Simulation summary

According to GGA-PBEsol, a (221)-oriented surface of MnNb2O3 [P4/mmm, no. 123] has a work function of 3.97 eV.
At the r²SCAN level, CsBa4Nb5WO20 [Pmmm] shows a volume of 16.7 Å³/atom.
At the r2SCAN+rVV10 level, MgZn2TeSe2 [Cmc21] shows a density of 4.77 g/cm³, an energy above competing phases of 52 meV/atom and a cohesive energy of 3.06 eV/atom.
According to r²SCAN, Pt6CuGa [Fm-3m] has a net moment of 0.00 μB/atom.
According to r²SCAN, a (10-1)-oriented surface of CrTiNb10Te16 [Pm, no. 6] (slab: large) has an adsorption energy of H by r2SCAN of -0.56 eV, an adsorption energy of N by r2SCAN of -0.89 eV and an adsorption energy of H less that of N by r2SCAN of 0.33 eV.
According to the study of doping limits (r2SCAN, against HSE06's band edges), RbTh2P3 [P-3m1, no. 164] has a p-type doping limit above the valence-band top of 0.40 eV and a n-type doping limit below the conduction-band bottom of -0.59 eV.
According to r2SCAN+rVV10, CsCo3In4 [R-3m, no. 166] has a shear modulus of 26 GPa and a Young's modulus of 64 GPa.
At the r²SCAN level, B2 NiGa shows a net moment of 0.00 μB/atom.
At the r²SCAN level, La2TbAu2As4 [Cm, no. 8] shows an energy of formation of -1.18 eV/atom.
According to r²SCAN, a (11-26)-oriented surface of LuHf2Os6 [R-3m, no. 166] has a surface energy of 2.81 J/m2.
At the r²SCAN level, Lu2Ac3Al3O12 [Ia-3d, no. 230] (face: (0 0 1)) shows a surface energy of the lowest termination of (001) of 1.22 J/m².
At the r²SCAN level, Li2MgAl20 [I4mm, no. 107] shows a volume of 16.3 Å³/atom.
According to r²SCAN, SrTh3N4 [R-3m, no. 166] has a density of 9.82 g/cm³, an energy above competing phases of 9 meV/atom, a cohesive energy of 6.47 eV/atom and a states at Fermi level of 0.27 per eV per atom.
According to r²SCAN, Ta3Ge2C2 [R-3m, no. 166] has an energy of formation of -0.41 eV/atom.
According to r²SCAN, a (100)-oriented surface of Ti5O4 [I4/m, no. 87] has a surface energy of 1.60 J/m2.
According to r²SCAN, Ti8Mo3N12 [C2/m] has a net moment of 0.00 μB/atom.